Computed values

amorphous mixed oxide of indium, gallium and zinc in the atomic proportions 4:2:3, O atom (bonded to 2 In, 1 Ga and 1 Zn; to 2 In and 1 Zn without the defect; 2.73 Å from the defect) at an O vacancy holding one H (charge +1; as H on metal; the missing O was bonded to 1 In, 1 Ga and 1 Zn; nearest metals Ga at 2.0 Å, Zn at 2.0 Å, In at 2.2 Å, In at 3.2 Å and In at 3.3 Å); LAK on r2SCAN geometries (remark: such values missed their lab check; a learned potential made the glass; includes a lasting rearrangement of the glass); NQCC C_Q for ¹⁷O: 3.30 MHz
amorphous Al2O3 with 7.2 OH per 100 Å² of surface, reaction InCp → In* + C5H5* (InCp = (cyclopentadienyl)indium), 1.11 nm² cell; rev-vdW-DF2//r2SCAN+rVV10 (remark: r2SCAN+rVV10 missed its lab check on barriers; a higher saddle may lie on the way; one patch of a glass that a learned potential made; other bonds change too; the slab has a lower form); ΔE‡ relative to the separated reactants: 0.12 eV
one Co atom on free-standing monolayer 1H-MoSe2 with two neighbouring empty Se columns; HSE06+rVV10 on r2SCAN+rVV10 geometries (remark: not checked against measurements; assumes that the spin changes freely; leaving the opening costs more); trans-sheet penetration energy barrier measured from the as-landed position: 1.85 eV; out-of-plane migration barrier through the layer, starting at the deepest site: 1.67 eV
4H-SiC (P63mc), interstitial Pt, net spin 0 μB at charge 0 and 1 μB at charge -1; HSE06 hybrid DFT; (−/0) level relative to the valence band maximum: 2.83 eV; (−/0) level's depth below the conduction band minimum: 0.31 eV
RuCpEt(CO)2 adsorbed on amorphous Si3N4 with 4.3 NH2 and 4.3 NH per nm², coverage 0.86 per nm², intact; ωB97M-V//r2SCAN+rVV10 (remark: not checked against measurements; one small patch, and a learned potential made the glass; the surface is metastable, as it has a lower form; at best metastable, as a reacted form is lower in r2SCAN+rVV10); adsorption energy, negative when adsorption is favourable: -0.87 eV
gas-phase ion-pair formation e⁻ + GeEt3Cl → GeEt3⁺ + Cl⁻ + e⁻; B2GP-PLYP-D3(BJ)//ωB97X-D3(BJ) (remark: not checked against measurements); 0 K thermochemical limit for the reaction: 7.03 eV
amorphous InGaZnO4 (cooled at 270 K/ps), In atom (bonded to 5 O; 3.44 Å from the defect) at interstitial H (charge +1; as a hydroxyl; nearest metals Ga at 2.5 Å, Zn at 2.5 Å, Ga at 2.7 Å, Ga at 3.4 Å and In at 3.4 Å); LAK on r2SCAN geometries (remark: such values missed their lab check, which had only other elements; a learned potential made the glass); indium-115 quadrupolar coupling C_Q: 182 MHz
exchange reaction WCl5(g) + SiH2I2(g) → WCl4I(g) + SiH2ClI(g); PBE0-D3(BJ)//ωB97X-D3(BJ) (remark: not checked against measurements; strong spin-orbit coupling is left out); ΔH‡(298 K) relative to separated reactants on the doublet surface: 39.7 kJ/mol
an isolated pair of neutral Cd and I atoms, lowest electronic state found, the interaction energy over the bare nuclei's repulsion; scalar-relativistic r2SCAN (remark: not checked against measurements); V(r)/[Z₁Z₂e²/(4πε₀r)] at a separation of 0.8 Å: 0.0158; V(r)/[Z₁Z₂e²/(4πε₀r)] at a separation of 0.9 Å: 0.0113; V(r)/[Z₁Z₂e²/(4πε₀r)] at a separation of 1 Å: 0.00800; V(r)/[Z₁Z₂e²/(4πε₀r)] at a separation of 1.1 Å: 0.00560; V(r)/[Z₁Z₂e²/(4πε₀r)] at a separation of 1.2 Å: 0.00393; V(r)/[Z₁Z₂e²/(4πε₀r)] at a separation of 1.3 Å: 0.00277
amorphous mixed oxide of indium, gallium and zinc in the atomic proportions 1:2:1, 36 Ga atoms, defect-free, quenched sample 1; r2SCAN meta-GGA (remark: not checked against measurements; a learned potential made the glass); average initial-state Ga 1s binding energy shift of the 18 atoms coordinated by 4 O, relative to the average over all Ga atoms: -0.02 eV; average initial-state Ga 1s binding energy shift of the 17 atoms coordinated by 5 O, relative to the average over all Ga atoms: 0.00 eV
Ca/Ge co-substituted wurtzite AlN with cation-site fractions of 25% Ca and 25% Ge, stress-free, one quasi-random Al24Ca12Ge12N48 cell; r2SCAN+rVV10; basal-plane static dielectric constant at fixed strain: 10.26; c-axis static dielectric constant, strain-clamped: 11.33
ethylenediamine-mediated hydrolysis of the Si–O linkage in the SiO2 model compound Si(OSiH3)F2-OSiH3 under aqueous conditions, 3 further explicit waters, etchant at 1 mol/L, associative path; PBE0-D3(BJ)/SMD//B3LYP-D4 (remark: this method missed its lab check; the change with temperature is unreliable); log10(k_Eyring/s⁻¹) per bond at 80 °C with 1 mol/L etchant: 5.3
reaction Ni(cyclo[CCHCHCHCH])(CH2CHCH2)* → Ni(CH2CHCH2)* + cyclo[CCHCHCHCH]* on Ni/Si-terminated NiSi(111); harmonic transition-state theory on optB88-vdW//rev-vdW-DF2 (remark: the same calculation in rev-vdW-DF2 missed its lab check on barriers; the barrier may be far too high, as the path may not begin at the reactant's lowest pose; DFT didn't follow the whole path); log10(k_f/s⁻¹) at 200 °C: 7.0; log10(k_f/s⁻¹) at 300 °C: 7.9; log10(k_f/s⁻¹) at 400 °C: 8.5; log10 of the backward rate constant in site⁻¹ s⁻¹ at 300 °C and unit coverages: 4.0
Pca21-phase Hf0.5Zr0.5O2 doped with 12.5% La and 6.25% Ge (cation-site basis) and containing 3.12% compensating O vacancies (O-site basis), stress-free, one quasi-random Hf13Zr13La4Ge2O62 cell, single domain, axis 1 the long one and 3 along the polarization as counted from fluorite; r2SCAN+rVV10 (remark: not checked against measurements); C11: 294 GPa; C22: 342 GPa; C33: 332 GPa; C23: 124 GPa; C13: 98 GPa; C12: 127 GPa
isolated Cd⁰–Ba⁰ atom pair, lowest electronic state found, relative to the separate atoms; scalar-relativistic LDA (remark: not checked against measurements); interatomic potential energy U(r) at r = 2.4 Å: 2.039 eV; interatomic potential energy U(r) at r = 2.6 Å: 1.035 eV; interatomic potential energy U(r) at r = 2.8 Å: 0.514 eV; interatomic potential energy U(r) at r = 3 Å: 0.216 eV; interatomic potential energy U(r) at r = 3.25 Å: -0.093 eV; interatomic potential energy U(r) at r = 3.5 Å: -0.227 eV
a single Mo adatom on α-cristobalite SiO2(101) with 2.4 OSiMe3 and 2.4 OH per nm², unreacted with the surface; rev-vdW-DF2 (remark: the same calculation in r2SCAN+rVV10 missed its lab check; an atom lies within the surface); E_bind vs. free atom (> 0 if bound): 0.41 eV